We ran r2SCAN on CeIr2P2 in No. 129 and found that its atomic volume is 16.5 Å³ per atom. When U2SnN2 in No. 139 is calculated with r2SCAN, the CIELAB lightness L* is 74, the a* coordinate in CIELAB color space is 0.00, the colour coordinate b* is 4 and the CIE 1976 a,b chroma is 4. When CsNaTiS3 in No. 15 is calculated with r²SCAN+rVV10, the effective electron mass at 20° to the [101] direction is 0.60 m_e, the effective electron mass at 17° to the [10−1] direction is 1.1 m_e and the effective mass of electrons along the crystallographic b axis is 20 m_e. When Dy2ReO5 in No. 87 is calculated with r2SCAN (remark: 4f levels left out), the computed E_gap is 1.32 eV. We ran r2SCAN on Sc5Mg2Cu2In in No. 127 and found that its CIELAB lightness L* is 78, its a* coordinate in CIELAB color space is -2, its colour coordinate b* is 1 and its CIE 1976 a,b chroma is 3. When NaTl2GaBr4 in No. 10 is calculated with r²SCAN+rVV10, the electric field gradient V_zz at Na is 0.124 ×10²¹ V/m², the quadrupole asymmetry parameter for sodium is 0.20, the magnitude of C_Q(Na) is 0.313 MHz, the highest pure quadrupole resonance frequency of sodium is 0.158 MHz, the electric field gradient V_zz at Ga is 0.42 ×10²¹ V/m² and the quadrupole asymmetry parameter for gallium is 0.71. We ran r2SCAN on GdCd3 in P63/mmc and found that its shortest Cd–Cd bond length is 3.08 Å and its distance between the nearest gadolinium and cadmium atoms is 3.18 Å. We ran r2SCAN on Ba2Pt3NbO12 in No. 5 and found that its avg. Bader vol. (Ba) is 28.3 Å3, its avg. Bader vol. (Pt) is 11.8 Å3, its avg. Bader vol. (Nb) is 9.0 Å3 and its avg. Bader vol. (O) is 13.4 Å3.